{"compound": "near-interface V_As plus O for Al2O3 on As-terminated In0.5Ga0.5As(001)", "system": "top interface Al2O3/In0.5Ga0.5As(001) with As termination, no. 1, 1.1 Å on the In0.5Ga0.5As side", "method": "HSE06 hybrid DFT", "remark": "one site in one model; includes a wider rearrangement of the stack; not checked against measurements", "O binding energy at fixed charge state q = -1 (free-atom reference, positive = bound) [eV]": 7.42, "O removal energy referenced to the free atom at E_F = E_v + E_g of In0.5Ga0.5As (positive if bound) [eV]": 6.46}
{"compound": "Ga dangling bond (backed by three N) after O addition, near the interface of Si3N4 on the polar faces of GaN", "system": "depth 0.6 Å in the GaN, Ga-polar (0001) face against Si3N4, interface 1", "method": "HISS", "remark": "one site in one model; the site was built around H, so may be tight; a lower structure may be missing; the passivant also bonds to other atoms; not checked against measurements", "O BE w.r.t. isolated atom (Fermi level at GaN VB maximum, positive = bound) [eV]": 1.48, "O binding energy E_b (free-atom reference, positive if bound, E_F at GaN midgap) [eV]": 5.53}
{"compound": "near-interface V_N–O defect in the Al2O3/GaN(0001) stack", "system": "depth 1.5 Å in the GaN, Ga-polar (0001) face against Al2O3, interface 1", "method": "HISS", "remark": "one site in one model; its depth differs with its charge; not checked against measurements", "O binding energy at fixed charge state q = -1 (free-atom reference, positive = bound) [eV]": 7.00, "O removal energy referenced to the free atom at E_F = E_v + E_g of GaN (positive if bound) [eV]": 7.00}